Within r2SCAN on r2SCAN+rVV10 geometries, a surface Hf atom (bonded to 2 F and 3 O, and to 2 F of the adsorbate; 0.8 Å below the adsorbate-free surface's top heavy atom) beside reacted F2 (split into 2 × F (on Hf)) on fluorinated (001)-oriented m-HfO2 slab with 7.6 bridge-bonded F atoms per nm² (adsorption density 0.95 nm⁻²) (remark: one of several forms of this termination; the surface is metastable, as it has a lower form; other products may be lower) is found to have a Bader charge on Hf in the ground state of 2.75 e and an atoms-in-molecules (AIM) charge on Hf with the core vacancy present and its charge counted of 2.96 e.